Computed values

cubic BN (space group Fm-3m) by SevenNet-l3i5 (machine-learned potential) (remark: doubtful: it includes the strain energy of another functional's geometry) → total energy with respect to the P63/mmc structure 2176 meV/atom